Calculated properties

Compound, Space group, Theory, Calculated lowest direct bandgap [eV]
HgHfF6, R-3, HSE06, 6.457